Calculated properties

crystal & symmetry & theory & plasma frequency ω$_p$ [eV] & root-mean-square Fermi velocity [×10⁵ m/s] & ρ·λ [×10⁻¹⁶ Ω m²] & ħω_p,min [eV] & max. plasma freq. [eV] & ρλ product along the best axis [×10⁻¹⁶ Ω m²] \\
\hline
La$_6$RuIr$_2$ & P2$_1$/c, monoclinic & DFT (r2SCAN) & 2.01 & 2.36 & 31.6 & 1.75 & 2.35 & 25.4 \\